{"compound": "orthorhombic MgCd2Se3", "space_group": "Cmc2_1", "system": "under biaxial strain of +2% in the (001) plane", "method": "HISS", "theoretical minimum direct band gap [eV]": 2.541, "strain energy Es [meV atom⁻¹]": 5.979, "mean in-plane normal stress in the tension-positive convention [GPa]": 1.701}
{"compound": "monoclinic BaSrGeSe4", "space_group": "Pm", "method": "r2SCANh", "remark": "doubtful: it includes the strain energy of another functional's geometry", "formation energy referenced to the P21/m phases of Ba2GeSe4 and Sr2GeSe4 [meV atom⁻¹]": 8.885}